DFT (r2SCAN) gives Ca2YZn3 in P4/mmm a bulk modulus B0 of 44 GPa.
r2SCAN+rVV10 predicts that Mg₂BaSb₂ in P3̄m1 has a bulk modulus B0 of 41 GPa.
r2SCAN+rVV10 gives Ba3GeS5 in I4/mcm a bulk modulus B0 of 44 GPa.
DFT (r2SCAN) gives Fe2NiPt4Cu in P4mm a bulk modulus B0 of 220 GPa.
DFT (r2SCAN) predicts that MgCuGa in Imma has a bulk modulus B0 of 89 GPa.
DFT (r2SCAN) gives Zn₃Pt₂NiLa₃ in P6̄2m a bulk modulus B0 of 84 GPa.
DFT (r2SCAN) gives AlIn₃La₃ in C2/m a bulk modulus B0 of 54 GPa.
DFT (r2SCAN) predicts that AlAu₂Sr₂ in C2/m has a bulk modulus B0 of 42 GPa.
DFT (r2SCAN) predicts that InZnPt₂Ba in I4̄m2 has a bulk modulus B0 of 85 GPa.
r2SCAN+rVV10 predicts that C₁₂H₂₀N₁₄Ni in P1̄ has a bulk modulus B0 of 20 GPa.
DFT (r2SCAN) gives Pd2Pt2P in Ccc2 a bulk modulus B0 of 194 GPa.
DFT (r2SCAN) gives WVSi₄ in C2/m a bulk modulus B0 of 209 GPa.
DFT (r2SCAN) gives EuRu2P2 in I4/mmm a bulk modulus B0 of 90 GPa.
r2SCAN+rVV10 predicts that Bi₂Ca₂Sr₂O in I4/mmm has a bulk modulus B0 of 47 GPa.
DFT (r2SCAN) predicts that Au₃Pd₄Fe in P4/mmm has a bulk modulus B0 of 169 GPa.
DFT (r2SCAN) gives Al₉Pd₂Ca₃ in Immm a bulk modulus B0 of 73 GPa.